| compound | space group | theory | remark | net magnetization [Bohr magnetons per atom] |
|---|---|---|---|---|
| Sc5Nb6N12 | R-3m | r2SCAN | the magnetic order is undecided | 0.03 |
| Ta2ReCo | Fm-3m | r2SCAN | - | 0.42 |
| ScTa2O5N | P2_1/c | HSE06 | - | 0.00 |
| Na2Y14IrO14I14Br5 | P-1 | r2SCAN | - | 0.00 |